## alpha-quartz O<sub>2</sub>Si (space group P3<sub>2</sub>21), vacancy–hydrogen complex (V<sub>O</sub>–H<sub>i</sub>), in its lowest form at each charge
HSE06 results
remark: not checked against measurements
lowest principal value of the elastic dipole (positive if it expands the crystal) (charge -1, Fermi level at the valence band top): -3.5 eV
middle principal value of the elastic dipole (positive if it expands the crystal) (charge -1, Fermi level at the valence band top): -2.6 eV
highest principal value of the elastic dipole (positive if it expands the crystal) (charge -1, Fermi level at the valence band top): 3.1 eV

## AlHF<sub>2</sub>* → AlF<sub>2</sub>* + H* on Mo(110)
harmonic transition-state theory on r²SCAN+rVV10//rev-vdW-DF2 results
remark: the same calculation in rev-vdW-DF2 missed its lab check on barriers; a bond is so stretched that an adsorbate may be little more than its pieces
log10 of the forward rate constant in s⁻¹ (200 °C): 13.0
log10 of the forward rate constant in s⁻¹ (300 °C): 13.0
log10 of the forward rate constant in s⁻¹ (400 °C): 13.0

## 3C-CSi, cadmium incorporated on the silicon sublattice (CdSi), charge -2, no free-carrier scattering, 1e20 defects/cm³
HSE06 (partly with r²SCAN force constants) + T-matrix and Boltzmann transport results
remark: the same calculation in r2SCAN missed its lab check on dopants that give free carriers; the defect's scattering is probably a little low; may not be converged in the phonon mesh; from a small supercell, whose images affect the defect strongly
lattice thermal conductivity at 200 K: 270 W/(m K)
lattice thermal conductivity at 400 K: 171 W/(m K)
lattice thermal conductivity at 600 K: 126 W/(m K)

## InGaZnO<sub>4</sub> (amorphous, low density, 4.75 g/cm³), O atom (bonded to 2 In and 2 Zn at 1.96 to 2.24 Å), defect-free, quenched sample 7
r²SCAN with semicore states results
remark: such values missed their lab check; a learned potential made the glass
quadrupole coupling C_Q of ¹⁷O: 1.90 MHz

## aqueous-phase reaction between HCl and Si(OH)<sub>3</sub>(OSiF<sub>3</sub>) forming SiF<sub>3</sub>Cl and Si(OH)<sub>4</sub>, undissociated molecules at 1 mol/L in pure water, no explicit solvent
PBE0-D3(BJ)/SMD//B3LYP-D4 results
remark: checked against only a few measurements
Gibbs energy of reaction at 25 °C: 27.8 kJ/mol

## GaN, nitrogen self-interstitial (N<sub>i</sub>), charge +2, spin 1/2, about C1 symmetry, nucleus: N with 1 N at 1.18 Å and 2 Ga at 2.05 Å, part of the defect, 1.18 Å from the atom with the most spin
r²SCAN on HSE06 geometries results
remark: in a test radical the isotropic part was over 25% off the all-electron value
isotropic ¹⁴N hyperfine coupling a: 7.38 MHz
axial ¹⁴N hyperfine coupling b (A∥ = a + 2b): 15.8 MHz

## layer of H adatoms on the (211) surface of Rh, 1.07 nm² cell
rev-vdW-DF2 results
work function (20.6 per nm²): 5.53 eV
mean Bader charge per adsorbate (20.6 per nm²): -0.10 e
work function (22.5 per nm²): 5.49 eV
mean Bader charge per adsorbate (22.5 per nm²): -0.10 e
work function (23.4 per nm²): 5.37 eV
mean Bader charge per adsorbate (23.4 per nm²): -0.09 e

## thermal NiSi<sub>2</sub> ALD on Si-terminated NiSi<sub>2</sub>(111) with the amidinate precursor Ni(Me-amd)2 pulsed before the co-reactant SiH<sub>3</sub>CH<sub>3</sub>, doses: 10 Pa for 2 s then 100 Pa for 10 s, with 5 s purges, Me-amd: N,N'-dimethylacetamidinate
a mean-field microkinetic model on optB88-vdW//rev-vdW-DF2 (worse than guessing on published processes) results
remark: this model missed its lab check; growth from the precursor alone may be false; the precursor already loosens a ligand as it lands; the model has no sink for the precursor's carbon, so any that stays limits growth; saturation is unsure, as dense layers rebuild the surface; self-limited growth, off the film's composition, with solid C favoured
net Ni growth per cycle (300 °C): 5.0 atoms/nm²
net Si growth per cycle (300 °C): 2.7 atoms/nm²